Crystal & Space group & Theory & Mean atomic volume [A^3/atom] \\
\hline
AsCd2PPt10 & I4/mmm & PBE & 16.4 \\